Computed values

With r²SCAN, we obtain for a-Al$_{0.43}$Hf$_{0.29}$Zr$_{0.28}$O$_{1.579}$N$_{0.137}$ (remark: a learned potential made the glass) a static dielectric constant of 16.9.
With r²SCAN, we obtain for a-(Y$_2$O$_3$)$_{0.52}$(Sc$_2$O$_3$)$_{0.39}$(Ta$_2$O$_5$)$_{0.09}$ (remark: a learned potential made the glass) a static dielectric constant of 20.0.
Calculations on amorphous Hf38Zr24Ta21Nb17 oxide with r²SCAN (remark: a learned potential made the glass) yield a static dielectric constant of 21.8.
With r²SCAN, we obtain for amorphous Hf35Lu29Al20Si16 oxide (remark: a learned potential made the glass) a static dielectric constant of 12.9.
With r²SCAN, we obtain for a-(HfO$_2$)$_{0.497}$(ZrO$_2$)$_{0.301}$(SiO$_2$)$_{0.166}$(Al$_2$O$_3$)$_{0.036}$ (remark: a learned potential made the glass) a static dielectric constant of 16.1.
Calculations on a-Si$_{0.8}$B$_{0.2}$O$_{1.178}$N$_{0.481}$ with r²SCAN (remark: a learned potential made the glass) yield a static dielectric constant of 4.75.
Calculations on a-(In$_2$O$_3$)$_{0.481}$(Ga$_2$O$_3$)$_{0.37}$(ZnO)$_{0.148}$ with r²SCAN (remark: a learned potential made the glass) yield a static dielectric constant of 16.3.
Calculations on amorphous In58Ga24Mg18 oxide with r²SCAN (remark: a learned potential made the glass) yield a static dielectric constant of 14.4.